{"formula": "MnFe₃Si₄", "sg": "No. 146", "case": "ε_biax = +1.6% in the (0001) plane", "xc": "DFT-PBEsol", "remark": "doubtful", "strain energy per atom [meV atom⁻¹]": 8.319}
{"formula": "CaCrCoC2", "sg": "I-4m2", "case": "spins up-up-down", "xc": "DFT-PBEsol", "mean atomic volume [Å³ per atom]": 12.0}
{"formula": "CuCNTe", "sg": "No. 186", "xc": "DFT-PBEsol", "mean atomic volume [Å³ per atom]": 22.8}
{"formula": "Hf₂In₂C", "sg": "No. 166", "xc": "rMS-RPBEl", "formation enthalpy [eV per atom]": -0.58}
{"formula": "C₄H₁₂Cl₂CuN₂₀", "sg": "No. 104", "xc": "PBEsol+SOC", "maximum spin magnetic moment on a single atom [Bohr magnetons]": 0.599, "maximum absolute local orbital moment [Bohr magnetons]": 0.087}
{"formula": "NiFe₃O₆", "sg": "No. 65", "case": "uniaxial strain ∥ [001]: -4.5%", "xc": "MS0", "total magnetic moment per atom [μB per atom]": 0.54}
{"formula": "Sn₂TeO₆", "sg": "No. 162", "xc": "rev-vdW-DF2", "arithmetic mean of the Voigt and Reuss shear moduli [GPa]": 32.22, "E_VRH [GPa]": 81.24, "elastic stiffness c11 [GPa]": 255.2, "elastic stiffness c12 [GPa]": 74.93, "elastic stiffness c13 [GPa]": 15.98}
{"formula": "Li₂CdGeSe₂Te₂", "sg": "No. 40", "xc": "DFT (r2SCAN)", "formation enthalpy [eV per atom]": -0.63}
{"formula": "ordered Hf₀.₅Zr₀.₅Fe₂", "sg": "No. 216", "case": "uniaxial strain ∥ [001]: +2%", "xc": "r2SCAN+rVV10", "total magnetic moment per atom [μB per atom]": 1.21}
{"formula": "Ca₂Sc₂O₅", "sg": "No. 123", "xc": "rigid-ion Morse (force field)", "mean atomic volume [Å³ per atom]": 13.9}
{"formula": "ordered ScSe₀.₂S₀.₈", "sg": "No. 71", "xc": "PET-OMAD-S (machine-learned potential)", "formation enthalpy [eV per atom]": -1.96}
{"formula": "TiAuNiGa", "sg": "No. 216", "case": "with the lattice vectors of TiPdNiGa", "xc": "AM05", "N(E) within ~0.2 eV of E_F [states/eV per atom]": 0.574, "avg. Fermi velocity v_F [10⁵ m/s]": 3.996, "maximum spin magnetic moment on a single atom [Bohr magnetons]": 0.000}
{"formula": "Pt4Ni", "sg": "I4/mmm", "xc": "DFT (r2SCAN)", "remark": "doubtful", "total magnetic moment per atom [μB per atom]": 0.50}
{"formula": "YInS3", "sg": "Cmc21", "xc": "rev-vdW-DF2", "calculated direct gap E_g,dir [eV]": 1.704}
{"formula": "K2PdH6", "sg": "Fm-3m", "xc": "DFT-PBEsol", "min. optical phonon freq. at Γ (imag. as negative) [cm-1]": 114.7, "relative permittivity ε_r (electronic contribution, averaged over directions)": 2.947, "orientationally averaged refractive index in the long-wavelength limit": 1.717, "birefringence (n_e − n_o)": 0.000}
{"formula": "TiRh", "sg": "P4/mmm", "case": "+3% uniaxial strain along [001]", "xc": "DFT-PBEsol", "remark": "doubtful: the average over energy may be far from the value at the Fermi level itself, and can even change the other way", "N(E) within ~0.2 eV of E_F [states/eV per atom]": 1.208}